DFT results

According to HSE06 hybrid DFT, the Cᵢ defect in monoclinic O₂Zr (charge -1, spin 1/2, about C1 symmetry, nucleus: Zr with 7 O at 2.05 to 2.34 Å and 1 C at 2.47 Å, 2.47 Å from the atom with the most spin) (remark: this charge is never the stable one; the isotropic part is numerically unsure by about 3 MHz; the isotropic part lacks core polarization) has an isotropic ⁹¹Zr hyperfine coupling a of 8.48 MHz.